Calculated properties

Q: What does DFT-LDA give for bilayer α-In2Se3-type In2S3 with both fourfold sides at the interface, sliding from AcBbA BcCaB to AcBbA CaAbC stacking (1 GPa pressure applied perpendicular to the layers, first letter is the lowest site, anion sites in capitals) (remark: not checked against measurements; a layer's own planes slip at some shifts, so it may keep its form only by symmetry; a change to the β form may be easier than sliding)?
A: The sliding barrier is 32.49 meV per unit cell and the sliding barrier per area is 2.565 meV/Å².